Calculated properties

* YRuRhAs2 [I-4m2]: HSE06 bulk modulus 160 GPa
* orthorhombic La2YMg [Pmmm, orthorhombic]: PBEsol formation energy 0.01 eV per atom
* rhombohedral InAlPAs [R3m, rhombohedral], -1% (0001) biaxial strain: GFN1-xTB (tight binding) volume 23.4 Å³ per atom
* tetragonal CsKLi2Te2 [P4mm, tetragonal]: HSE06 computed smallest direct gap 2.980 eV, hole mass (harmonic mean over directions) 0.753 m_e
* monoclinic SrLaAgSe3 [C2/m, monoclinic]: PET-OMAD-S (machine-learned potential) bulk modulus 40 GPa
* PbGe7 [P-4m2]: r2SCAN density 5.957 g/cm³, mean distance to the nearest neighbour 2.507 Å, lattice constant a 4.116 Å, lattice constant c 11.77 Å, mean distance from the Pb site to its 4 nearest neighbours 2.673 Å
* orthorhombic Ta2O5 [Pmmn, orthorhombic], at p = 20 GPa: BEEF-vdW computed band gap 2.45 eV; vs measured: Ta2O5 (phase not stated) at ambient pressure: band gap = 4.0 eV (approximate)
* Mg7Zn [P-6m2]: BEEF-vdW volume 21.7 Å³ per atom
* HfNb4 [R-3m], on the lattice of TiNb4: PBEsol lowest optical phonon at the zone centre (negative if imaginary) 118.1 cm⁻¹
* rock-salt PbSe [Fm-3m], +1.8% shear strain between [001] and [110]: r2SCAN energy relative to the unstrained cell 0.545 meV/atom, shear stress 0.329 GPa
* orthorhombic Cs2Rb2AuI3 [Cmmm, orthorhombic]: rMS-RPBEl volume 61.3 Å³ per atom
* KBrCl2 [R-3m], +4.5% shear strain between [1-100] and [0001]: PET-MAD-S 1.6 (machine-learned potential) energy relative to the unstrained cell 0.049 meV/atom, shear stress -0.044 GPa
* L21 TiCo2Ge, lattice fixed to that of TiCo2Si: r2SCAN mean distance to the nearest neighbour 2.474 Å, mean distance from the Ge site to its 8 nearest neighbours 2.474 Å
* orthorhombic Al6P2As3Sb [Pmm2, orthorhombic]: HSE06 computed band gap 1.28 eV
* monoclinic Ca2CuN2 [C2/m, monoclinic]: r2SCAN mean distance from the Cu site to its 3 nearest neighbours 1.938 Å
* tetragonal AgCuCdSiSe4 [I-4, tetragonal], +3.6% axial strain in the [110] direction: DD-r2SCANH computed band gap 1.27 eV
* orthorhombic AgAuCuSbTe4 [P222, orthorhombic], lattice fixed to that of AgAuCuVTe4: HSE06 computed band gap 0.00 eV
* tetragonal CsKRb2Na4Te4 [I4mm, tetragonal]: MACE-MPA-0 (machine-learned potential) lowest optical phonon at the zone centre (negative if imaginary) 44.54 cm⁻¹
* monoclinic Sr6Ag3AlSn2 [C2, monoclinic], +2% [001] uniaxial strain, lateral dimensions fixed: HSE06 density of states within about 0.4 eV of the Fermi level 0.524 states/eV per atom, energy relative to the unstrained cell 2.376 meV/atom, uniaxial stress, positive in tension 1.084 GPa
* CuAu-ordered CuInS2 [P-4m2, tetragonal], +2% (100) biaxial strain: PBEsol energy relative to the unstrained cell 6.588 meV/atom, mean in-plane stress, positive in tension 2.527 GPa
* monoclinic InZn4Al2 [C2/m, monoclinic]: PET-OMAD-S (machine-learned potential) (remark: doubtful; without LO-TO splitting) highest zone-center phonon 380 cm⁻¹
* rhombohedral Ga3Al2AsSb4 [R3m, rhombohedral], -1.6% axial strain in the [0001] direction: HSE06 computed band gap 0.21 eV
* tetragonal Zr2Nb2Pd [I4/mmm, tetragonal]: PBEsol resistivity times mean free path, ρλ (in the basal plane) 8.584 10⁻¹⁶ Ω m², resistivity times mean free path, ρλ (along c) 13.81 10⁻¹⁶ Ω m², Poisson's ratio (Hill average) 0.360, longitudinal speed of sound in a polycrystal 4.990 km/s, transverse speed of sound in a polycrystal 2.333 km/s, elastic Debye temperature 295.7 K
* Sr6SeSTe4 [C2/m]: r2SCAN lowest optical phonon at the zone centre (negative if imaginary) 55.08 cm⁻¹, mean electronic relative permittivity 5.109, long-wavelength refractive index (mean over directions) 2.260
* monoclinic InSbTe2 [Cm, monoclinic]: HSE06 volume 33.7 Å³ per atom
* orthorhombic KNaMgZnP2 [Pmm2, orthorhombic]: PET-MAD-S 1.6 (machine-learned potential) energy of mixing from KNaMg2P2 and KNaZn2P2 in the P4mm structure -8.13 meV/atom
* trigonal MoCl6 [P-31m, trigonal]: PET-OMAD-S+D3(BJ) (machine-learned potential) (remark: without LO-TO splitting) highest zone-center phonon 390 cm⁻¹
* cubic MgPd2Cu [Fm-3m, cubic]: PBEsol volume 14.0 Å³ per atom
* monoclinic NiFe5 [P2/m, monoclinic]: EAM (force field) lowest optical phonon at the zone centre (negative if imaginary) 83.81 cm⁻¹
* tetragonal Mo2Ag2Cu [I4mm, tetragonal]: PBEsol density of states within about 0.2 eV of the Fermi level 0.686 states/eV per atom, shear modulus (Hill average) 62.75 GPa, Young's modulus (Hill average) 169.7 GPa, elastic constant C11 349.6 GPa, elastic constant C12 96.98 GPa, elastic constant C13 152.6 GPa
* GeSi5 [I-4m2], -1% uniaxial strain along [110]: Tersoff (force field) energy relative to the unstrained cell 0.622 meV/atom, uniaxial stress, positive in tension -0.963 GPa
* hexagonal YAl2 [P6/mmm, hexagonal], -1% (0001) biaxial strain: HSE06 lowest optical phonon at the zone centre (negative if imaginary) 156.1 cm⁻¹